Compound & Symmetry & Case & Functional & Work function Φ [eV] \\
\hline
Ag3Pd & - & (100)-cut slab, thickness: approx. 10 Å & DFT (PBE) & 4.50 \\
CuSr2O4 & - & (001)-cut slab, ≈12-Å-thick layer with the outermost Sr substituted by Pb, indices in the ordered crystal's lattice basis & DFT-LDA & 5.24 \\
B19 IrW & - & (100) slab, film thickness 6.7 Å & r2SCAN meta-GGA & 5.13 \\
orthorhombic PdAg2O2 & Immm & (100) slab, film thickness 10.7 Å & DFT (PBE) & 4.86 \\